DFT results

According to r2SCAN+rVV10, PH3 adsorbed on dried amorphous SiO2, with strained, exposed Si and 1.4 free OH per nm² (1.45 nm² cell) (remark: not checked against measurements; one patch of a glass that a learned potential made; the slab has a lower form) has an energy change on adsorption of the intact molecule (negative if bound) of -0.65 eV.